Simulation summary

(11-20) rhombohedral Al2PtSr surface in R-3m, no. 166, slab thickness = 10.8 Å by DFT (PBEsol) => mean distance to the closest neighbouring atom 2.681 angstrom, z_max − z_min of the slab's atomic positions 9.109 angstrom, minimum interatomic distance 2.425 angstrom
(110) CsCl-type RhSm surface, slab thickness = 9.7 Å by DFT (PBEsol) => mean distance to the closest neighbouring atom 2.829 angstrom, z_max − z_min of the slab's atomic positions 7.506 angstrom, minimum interatomic distance 2.747 angstrom
Mg2ZrIr3 in Cmmm, (010) surface, 20.1 Å film by r2SCAN meta-GGA => mean distance to the closest neighbouring atom 2.684 angstrom, z_max − z_min of the slab's atomic positions 18.37 angstrom, minimum interatomic distance 2.610 angstrom
(100) tetragonal BiZrSc surface in P4/nmm, no. 129, slab thickness = 10.6 Å by r2SCAN meta-GGA => mean distance to the closest neighbouring atom 3.029 angstrom, z_max − z_min of the slab's atomic positions 8.917 angstrom, minimum interatomic distance 3.013 angstrom
(110) monoclinic Sn2Ag3Au4 surface in C2/m, no. 12, slab thickness = 7.7 Å by r2SCAN meta-GGA => mean distance to the closest neighbouring atom 2.819 angstrom, z_max − z_min of the slab's atomic positions 6.421 angstrom, minimum interatomic distance 2.787 angstrom
(10-10) hexagonal PdPt2La3Mg3 surface in P-62m, no. 189, slab thickness = 13.2 Å by r2SCAN meta-GGA => mean distance to the closest neighbouring atom 2.848 angstrom, z_max − z_min of the slab's atomic positions 12.05 angstrom, minimum interatomic distance 2.690 angstrom
(100) orthorhombic BiAgSF2 surface in Cmcm, no. 63, slab thickness = 3.8 Å by HSE06 hybrid DFT => mean distance to the closest neighbouring atom 2.250 angstrom, z_max − z_min of the slab's atomic positions 2.954 angstrom, minimum interatomic distance 2.161 angstrom
(100) monoclinic Cu5Ru surface in C2/m, no. 12, slab thickness = 11.5 Å by r2SCAN meta-GGA => mean distance to the closest neighbouring atom 2.484 angstrom, z_max − z_min of the slab's atomic positions 10.10 angstrom, minimum interatomic distance 2.456 angstrom
(11-20) hexagonal VTa3N4 surface in P-6m2, no. 187, slab thickness = 7.2 Å by r2SCAN meta-GGA (remark: doubtful) => mean distance to the closest neighbouring atom 2.089 angstrom, z_max − z_min of the slab's atomic positions 5.730 angstrom, minimum interatomic distance 1.954 angstrom
(11-20) trigonal Zn2HgS3 surface in P3m1, no. 156, slab thickness = 5.8 Å by HSE06 hybrid DFT => mean distance to the closest neighbouring atom 2.321 angstrom, z_max − z_min of the slab's atomic positions 4.516 angstrom, minimum interatomic distance 2.263 angstrom
Tl2MnSnCl6 in R-3, (11-20) surface, 11.1 Å film by DFT (PBEsol) (remark: not the ground state) => mean distance to the closest neighbouring atom 2.595 angstrom, z_max − z_min of the slab's atomic positions 10.18 angstrom, minimum interatomic distance 2.335 angstrom
FeCo2Ni in R3m, (11-20) surface, 4.9 Å film by DFT (PBEsol) => mean distance to the closest neighbouring atom 2.362 angstrom, z_max − z_min of the slab's atomic positions 3.714 angstrom, minimum interatomic distance 2.342 angstrom
(10-10) hexagonal MnNbAs surface in P-62m, no. 189, slab thickness = 22.3 Å by DFT (PBEsol) (remark: not the ground state; doubtful) => mean distance to the closest neighbouring atom 2.477 angstrom, z_max − z_min of the slab's atomic positions 20.79 angstrom, minimum interatomic distance 2.354 angstrom
(010) orthorhombic Pd3As2 surface in Ibam, no. 72, slab thickness = 15.4 Å by r2SCAN meta-GGA => mean distance to the closest neighbouring atom 2.456 angstrom, z_max − z_min of the slab's atomic positions 13.16 angstrom, minimum interatomic distance 2.409 angstrom
(110) cubic InZnPt surface in F-43m, no. 216, slab thickness = 6.5 Å by r2SCAN meta-GGA => mean distance to the closest neighbouring atom 2.615 angstrom, z_max − z_min of the slab's atomic positions 4.491 angstrom, minimum interatomic distance 2.576 angstrom
Ca2PdCuAl4 in Amm2, (010) surface, 4.2 Å film by r2SCAN meta-GGA => mean distance to the closest neighbouring atom 2.610 angstrom, z_max − z_min of the slab's atomic positions 2.608 angstrom, minimum interatomic distance 2.467 angstrom
(101) tetragonal Bi2CuTi4 surface in I4/mcm, no. 140, slab thickness = 8.7 Å by r2SCAN meta-GGA => mean distance to the closest neighbouring atom 2.598 angstrom, z_max − z_min of the slab's atomic positions 7.752 angstrom, minimum interatomic distance 2.384 angstrom
monoclinic In2Bi2Sb2Te9 in Cm, no. 8, sheet, layer count 2 by r2SCAN+D3(BJ) => mean distance to the closest neighbouring atom 2.986 angstrom, z_max − z_min of the atomic positions 17.78 angstrom, mean interlayer distance 10.36 angstrom
La2RuPd in Fm-3m, (110) surface, 10.1 Å film by r2SCAN meta-GGA => mean distance to the closest neighbouring atom 2.712 angstrom, z_max − z_min of the slab's atomic positions 7.770 angstrom, minimum interatomic distance 2.565 angstrom
(11-20) trigonal TiZrAs2 surface in P-3m1, no. 164, slab thickness = 7.4 Å by DFT (PBEsol) => mean distance to the closest neighbouring atom 2.524 angstrom, z_max − z_min of the slab's atomic positions 6.268 angstrom, minimum interatomic distance 2.421 angstrom
(110) orthorhombic In3Pt2Sr surface in Cmcm, no. 63, slab thickness = 6.7 Å by r2SCAN meta-GGA => mean distance to the closest neighbouring atom 2.761 angstrom, z_max − z_min of the slab's atomic positions 5.817 angstrom, minimum interatomic distance 2.677 angstrom
ZnCuMg4, (100) film, ~13 Å thick, outermost Mg replaced by Ca by DFT (PBEsol) => mean distance to the closest neighbouring atom 2.696 angstrom, z_max − z_min of the atomic positions 13.13 angstrom, distance from a substituted site to the nearest host atom in the film 2.837 angstrom
(010) orthorhombic Ti2N2S surface in Cmc21, no. 36, slab thickness = 5.9 Å by HSE06 hybrid DFT => mean distance to the closest neighbouring atom 1.893 angstrom, z_max − z_min of the slab's atomic positions 4.952 angstrom, minimum interatomic distance 1.720 angstrom
(110) tetragonal Al5CuIr4 surface in P4/mmm, no. 123, slab thickness = 6.3 Å by r2SCAN meta-GGA => mean distance to the closest neighbouring atom 2.544 angstrom, z_max − z_min of the slab's atomic positions 4.427 angstrom, minimum interatomic distance 2.501 angstrom
(10-10) hexagonal AlIrU surface in P-62m, no. 189, slab thickness = 11.8 Å by DFT (PBEsol) => mean distance to the closest neighbouring atom 2.650 angstrom, z_max − z_min of the slab's atomic positions 10.52 angstrom, minimum interatomic distance 2.531 angstrom
(0001) rhombohedral Ni3Cu2Ge2 surface in R-3m, no. 166, slab thickness = 12.3 Å by r2SCAN meta-GGA => mean distance to the closest neighbouring atom 2.359 angstrom, z_max − z_min of the slab's atomic positions 10.82 angstrom, minimum interatomic distance 2.300 angstrom
(110) monoclinic Sr2P2O7 surface in C2/m, no. 12, slab thickness = 17.0 Å by HSE06 hybrid DFT => mean distance to the closest neighbouring atom 1.694 angstrom, z_max − z_min of the slab's atomic positions 15.37 angstrom, minimum interatomic distance 1.510 angstrom
(001) cubic IrPTe surface in P213, no. 198, slab thickness = 6.0 Å by HSE06 hybrid DFT => mean distance to the closest neighbouring atom 2.363 angstrom, z_max − z_min of the slab's atomic positions 4.584 angstrom, minimum interatomic distance 2.275 angstrom
(110) tetragonal Cu2Ag3 surface in I4/mmm, no. 139, slab thickness = 7.9 Å by r2SCAN meta-GGA => mean distance to the closest neighbouring atom 2.579 angstrom, z_max − z_min of the slab's atomic positions 6.235 angstrom, minimum interatomic distance 2.382 angstrom
(11-20) rhombohedral SnGaCu surface in R-3m, no. 166, slab thickness = 10.7 Å by r2SCAN meta-GGA => mean distance to the closest neighbouring atom 2.534 angstrom, z_max − z_min of the slab's atomic positions 9.002 angstrom, minimum interatomic distance 2.478 angstrom
(100) tetragonal AlZn2Pd5 surface in I4/mmm, no. 139, slab thickness = 4.0 Å by r2SCAN meta-GGA => mean distance to the closest neighbouring atom 2.552 angstrom, z_max − z_min of the slab's atomic positions 2.790 angstrom, minimum interatomic distance 2.506 angstrom
Sc2Zr2O7 in C2/m, (110) surface, 5.3 Å film by HSE06 hybrid DFT => mean distance to the closest neighbouring atom 1.972 angstrom, z_max − z_min of the slab's atomic positions 4.316 angstrom, minimum interatomic distance 1.928 angstrom